| crystal | symmetry | method | remark | average altermagnetic spin splitting (HSE06) [eV] |
|---|---|---|---|---|
| Sr2Ru2O7 | Fd-3m | a test of r2SCAN's magnetic order (no splitting calculated) | not an altermagnet | 0.000 |
| iron orthosilicate | R3m | a test of r2SCAN's magnetic order (no splitting calculated) | not an altermagnet | 0.000 |
| CsRbCu4F12 | Pmn21 | a test of r2SCAN+rVV10's magnetic order (no splitting calculated) | not an altermagnet | 0.000 |
| Bi2Mn2O3Se2 | I4/mmm | HSE06 | - | 0.632 |
| Li13Mn17O40 | P-1 | a test of r2SCAN+U's magnetic order (no splitting calculated) | not an altermagnet | 0.000 |
| NiFeVO5 | C2/c | HSE06 | - | 0.076 |
| tetratitanium heptoxide | P1 | a test of r2SCAN+U's magnetic order (no splitting calculated) | not an altermagnet | 0.000 |
| FeAl2Br8 | C2/m | a test of r2SCAN+U+rVV10's magnetic order (no splitting calculated) | - | 0.000 |
| LiMnF4 | P21/c | a test of r2SCAN+U's magnetic order (no splitting calculated) | - | 0.000 |
| BaCo2O4 | I41/a | HSE06 | - | 0.075 |
| Cu2SiO4 | I41/a | a test of r2SCAN's magnetic order (no splitting calculated) | - | 0.000 |
| MoSbO4 | I41md | HSE06 | - | 0.071 |